formula & space group & case & method & remark & result \\
\hline
IrInBi & F$\bar{4}$3m & (110) surface plane, slab thickness = 6.8 Å & r²SCAN & doubtful: it includes the strain energy of another functional's geometry & surface formation energy 0.80 J/m2 \\
Hf$_{2}$ZrSe$_{3}$S$_{3}$ & - & atomically thin sheet & r²SCAN & - & mean 2D Young's modulus 76.38 N/m \\
K$_{2}$BiNbO$_{6}$ & Fm$\bar{3}$m & - & PW91 & doubtful & hole effective mass (harmonic mean over directions) 1.448 m₀ \\
TaAs$_{2}$ & C2/m & (110) surface plane, slab thickness = 9.5 Å & GGA-PBE & - & E$_{vac}$ − E$_{F}$ 5.02 eV \\